We ran SevenNet-l3i5 (machine-learned potential) on AgCu5Al2 (space group No. 38) and found that its bulk modulus B0 is 120 GPa. When MnFeNi2 (space group No. 44) is calculated with MEAM (force field), the bulk modulus B0 is 167 GPa. When ZrPdGe2 (space group Pmc21) is calculated with PET-OMat-S (machine-learned potential), the bulk modulus B0 is 113 GPa. We ran LDA on WP (tungsten phosphide) (space group No. 109) and found that its bulk modulus B0 is 268 GPa.